Within DFT (r2SCAN), the (100) face of tetragonal GeSi$_3$ (space group #115) (terminated by GeSi over 2 Si) is found to have a work function Φ of 5.09 eV.

Within DFT (r2SCAN), the (111) face of cubic ScZr$_3$N (space group #221) (terminated by ScZr$_3$ over N) is found to have a work function Φ of 4.11 eV.

The (10$\bar{1}$0) face of hexagonal LaAg$_3$Al$_2$ (space group #191) (terminated by LaAg over Al) was studied in DFT (r2SCAN), where its work function Φ equals 2.95 eV.

Within DFT (r2SCAN), the (110) face of cubic V$_3$Co (space group #223) (terminated by V over V and Co) is found to have a work function Φ of 4.21 eV.

Within DFT (r2SCAN), the (0001) face of rhombohedral ZnGeAsP (space group #160) (terminated by Zn over P) is found to have a work function Φ of 3.17 eV.

The (101) face of tetragonal PrAlGe (space group #109) (terminated by Pr over Ge) was studied in DFT (r2SCAN), where its work function Φ equals 2.59 eV.

The (0001) face of hexagonal LiHg$_3$ (space group #194) (terminated by LiHg$_3$ over LiHg$_3$) was studied in DFT (r2SCAN), where its work function Φ equals 3.88 eV.

The (110) face of filled skutterudite YFe$_4$P$_{12}$ (terminated by P over 2 P) was studied in DFT (r2SCAN), where its work function Φ equals 4.82 eV.